Computed values

## Li₄MnHfO₆ (space group C2)
r²SCAN+U shifted to the HSE06 gap results
photon energy at which the direct absorption coefficient reaches 1 μm⁻¹: 4.34 eV
calculated energy difference ΔE (absorption onset minus band gap): 0.32 eV
photon energy at which the direct absorption coefficient reaches 10 μm⁻¹: 4.44 eV
absorption coefficient at 589 nm from direct transitions: 0.00 per μm
limiting efficiency of a 0.5-micrometre-thick solar cell based on the direct absorption spectrum: 0.0 %

## Zr₆Ni₁₆Si₇ G-phase
DFT-r2SCAN results
density of states at the Fermi energy: 0.56 per eV per atom

## Na(H₃PO₄)(H₂PO₄) (space group P2₁/c)
DFT-r2SCAN results
mean atoms-in-molecules (AIM) charge on Na: 0.91 e
mean atoms-in-molecules (AIM) charge on H: 0.68 e
mean atoms-in-molecules (AIM) charge on P: 3.88 e
mean atoms-in-molecules (AIM) charge on O: -1.51 e

## Ba3InGa2O8 (space group C2/m)
DFT-r2SCAN results
convex hull distance ΔE_hull: 73 meV atom⁻¹
cohesion energy: 4.99 eV per atom
D_calc: 5.97 g/cm3

## Zr3Co8Al (space group R3m)
DFT-r2SCAN results
magnetic moment per atom: 0.8 μB/atom

## Sc₂Pt₂In₃Al (space group Cm)
DFT-r2SCAN results
reflectance at a wavelength of 450 nm: 49 %
reflectance at a wavelength of 550 nm: 51 %
reflectance at a wavelength of 633 nm: 55 %
reflectance at a wavelength of 650 nm: 55 %

## SrAu6In4 (space group P-6)
DFT-r2SCAN results
ρλ along the worst axis: 17.9 ×10⁻¹⁶ Ω m²

## MgNi₂Al (space group Fm3̄m)
DFT-r2SCAN results
⟨V_Bader⟩(Mg): 4.9 Å3
⟨V_Bader⟩(Ni): 18.6 Å3
⟨V_Bader⟩(Al): 8.1 Å3

## LaPaN₂Te (space group I4mm)
DFT-r2SCAN results
K/G: 2.17
longitudinal acoustic velocity: 4.11 km/s
transverse sound velocity: 2.19 km/s
mean sound speed: 2.45 km/s
T_Debye: 264 K
κL,min: 0.62 W/(m·K)

## KSrAsO₄ (space group P2₁2₁2₁)
r²SCAN shifted to the HSE06 gap results
photon energy at which the direct absorption coefficient reaches 1 μm⁻¹: 6.59 eV
calculated energy difference ΔE (absorption onset minus band gap): 0.59 eV
photon energy at which the direct absorption coefficient reaches 10 μm⁻¹: 7.03 eV
absorption coefficient at 589 nm from direct transitions: 0.00 per μm
limiting efficiency of a 0.5-micrometre-thick solar cell based on the direct absorption spectrum: 0.0 %

## La7SbBr12 (space group R-3)
r²SCAN+rVV10 results
first-neighbor distance r(La–Sb): 3.00 Å
first-neighbor distance r(La–Br): 3.04 Å

## Al₂MoF₉ (space group P3̄m1)
r²SCAN+U results
⟨V_Bader⟩(Al): 3.0 Å3
⟨V_Bader⟩(Mo): 12.9 Å3
⟨V_Bader⟩(F): 14.6 Å3

## Mg₃RhGa₂ (space group Immm)
DFT-r2SCAN results
wavelength of the reflectance dip: 440 nm
reflectance at the dip: 48 %

## LiTeO₂Cl (space group P2₁/m)
r²SCAN+rVV10 shifted to the HSE06 gap results
static refractive index n(0): 2.02
electronic part of the relative permittivity (εel): 4.10
real refractive index (589 nm): 2.10
birefringence Δn at long wavelengths: 0.270
Δn(589 nm): 0.317
νd: 20

## FrKNaBi (space group P3̄m1)
DFT-HSE06 results
calculated Eg: 0.3 eV

## ordered CaGe₀.₅Si₀.₅ (space group P2₁/m)
DFT-r2SCAN results
unscreened Drude plasma frequency ħω_p: 2.81 eV
smallest principal value of unscreened ħω_p: 2.01 eV
lowest volume plasmon energy Ep: 13.11 eV
solar absorptance αs (opaque): 62 %
luminous transmittance of a 10 nm thick film: 32 %
hyperbolic bandwidth: 0.04 eV